With PW6B95-D3(BJ)//ωB97X-D3(BJ), we obtain for the gas-phase protolysis Rh(cod)Cp + HCl → Rh(cod)Cl + CpH (cod: 1,5-cyclooctadiene) (remark: the same calculation in ωB97M-V missed its lab check on activation energies) an enthalpy barrier at 298 K with respect to the free reactants on the singlet potential energy surface of 75.5 kJ/mol. With ωB97M(2)//PBE0-D3(BJ), we obtain for the gas-phase reaction Zn(NMe2)2 + H2S → Zn(NMe2)(SH) + HNMe2 (remark: not checked against measurements; the reactants first form a complex; the barrier from the reactants' complex may be much higher) a ΔH‡ (298 K), one step, relative to separated reactants of -10.8 kJ/mol. Calculations on the gas-phase reaction GeCl3(OEt) → GeHCl3 + MeCHO with ωB97M(2)//PBE0-D3(BJ) (remark: not checked against measurements) yield a single-step barrier height in enthalpy at 298 K of 283.2 kJ/mol. Calculations on the gas-phase reaction Te(OtBu)2 → Te(OH)(OtBu) + Me2C=CH2 with ωB97M(2)//PBE0-D3(BJ) (remark: not checked against measurements) yield a single-step barrier height in enthalpy at 298 K of 223.8 kJ/mol. With r2SCAN-D4//ωB97X-D3(BJ), we obtain for the protonolysis reaction SiCl(CH3)3(g) + N2H4(g) → Si(CH3)3(NHNH2)(g) + HCl(g) (remark: the same calculation in ωB97M-V missed its lab check on activation energies) an enthalpy barrier at 298 K with respect to the free reactants on the singlet potential energy surface of 63.4 kJ/mol. With optB88-vdW//PBE0-D3(BJ), we obtain for the gas-phase reaction Si(CH3)3(N(CH3)2) → SiH(CH3)3 + CH3NCH2 (remark: the same calculation in ωB97M-V missed its lab check on main-group barriers) an activation enthalpy of an individual reaction step at 298 K of 313.3 kJ/mol. Calculations on the gas-phase reaction Mg(NMe2)2 + NH3 → Mg(NH2)(NMe2) + HNMe2 with PBE0-D3(BJ) (remark: not checked against measurements; the saddle lies below the separated products; the reactants first form a complex; the barrier from the reactants' complex may be much higher) yield a ΔH‡ (298 K), one step, relative to separated reactants of -70.6 kJ/mol and an entropy of the transition state relative to the separated reactants at 298 K and 1 bar, single step of -147 J/(mol K). With CCSD(T)//PBE0-D3(BJ), we obtain for the gas-phase reaction InH2(NEtMe) → InH + HNEtMe (remark: not checked against measurements) a single-step barrier height in enthalpy at 298 K of 185.5 kJ/mol. Calculations on the protonolysis reaction SiHCl3(g) + HN(CH3)2(g) → SiHCl2N(CH3)2(g) + HCl(g) with CCSD(T)//ωB97X-D3(BJ) (remark: the same calculation in ωB97M-V missed its lab check on activation energies) yield an enthalpy barrier at 298 K with respect to the free reactants on the singlet potential energy surface of 14.6 kJ/mol. With CCSD(T)//ωB97X-D3(BJ), we obtain for the gas-phase silylation reaction AlH(CH3)2 + SiH2Cl2 → AlH(SiHCl2)(CH3) + CH4 (remark: not checked against measurements) an enthalpy barrier at 298 K with respect to the free reactants on the singlet potential energy surface of 133.2 kJ/mol. Calculations on SiBr4 + AlCl3 → SiBr3Cl + AlBrCl2 (gas-phase ligand exchange) with CCSD(T)//ωB97X-D3(BJ) (remark: not checked against measurements; its basis overbinds saddles with such heavy atoms, so the barrier is probably too low) yield an enthalpy barrier at 298 K with respect to the free reactants on the singlet potential energy surface of 64.2 kJ/mol. Calculations on the gas-phase reaction HfCp2Cl2 + cyclo[NHSiH2NHSiH2] → Hf(NHSiH2NHSiH2Cl)Cp2Cl (second reactant: a molecular model of a silazane ring of two Si; surface modeled: silicon nitride) with r2SCAN-D4//ωB97X-D3(BJ) (remark: not checked against measurements; a structure keeps a stray imaginary mode) yield an enthalpy barrier at 298 K with respect to the free reactants on the singlet potential energy surface of 16.9 kJ/mol.